r²SCAN run on K2Ge2TaNbO10 (Pc) finished: D_calc = 4.39 g/cm³, formation energy with respect to competing phases = 1 meV/atom, cohesive energy Ec = 5.73 eV per atom
r²SCAN run on shandite Co3InS2Sn finished: D_calc = 7.32 g/cm³, formation energy with respect to competing phases = 34 meV/atom, cohesive energy Ec = 4.01 eV per atom